Calculated properties

[r²SCAN] YCu5Au7 in Imm2: interband ε2 (0.5 eV) = 126, interband ε2 (0.75 eV) = 90, interband ε2 (1 eV) = 50, interband ε2 (1.25 eV) = 27, interband ε2 (1.5 eV) = 18, interband ε2 (2 eV) = 11
[r²SCAN] Sc2MgAu6 in C2/m: plasma frequency = 4.07 eV, rms Fermi velocity = 5.08 ×10⁵ m/s, resistivity times mean free path = 16.9 ×10⁻¹⁶ Ω m², lowest plasma frequency = 3.59 eV, highest plasma frequency = 4.70 eV, resistivity times mean free path along best axis = 13.2 ×10⁻¹⁶ Ω m²
[r²SCAN] La3In3AlGe2 in P-62m: energy of formation = -0.68 eV per atom
[r²SCAN] Ta2NbPt3 in Pmma, #51: nearest neighbours (Pt–Pt) = 2.79 Å, nearest neighbours (Ta–Ta) = 2.79 Å, nearest neighbours (Nb–Nb) = 2.80 Å